Computed values

[ωB97M-V//r²SCAN+rVV10] a-SiO2 with a surface OH coverage of 4.1 per nm², reaction O-[C4H12NSi]* + HfCp2Me2 → O-Hf(C5H5)2Me* + [C4H12NSi]Me (HfCp2Me2 = bis(cyclopentadienyl)dimethylhafnium) at a full inhibitor layer of bis(dimethylamino)dimethylsilane (bound by SiMe2(NMe2)2 + H* → SiC4H12N* + C2H7N; 2.1 per nm²), 1.45 nm² supercell (remark: not checked against measurements; a higher saddle may lie on the way; from a constrained structure, not a true saddle; one patch of a glass that a learned potential made; the slab has a lower form): transition-state energy (relative to the separated reactants) = 1.77 eV, activation barrier (from the adsorbed state) = 2.74 eV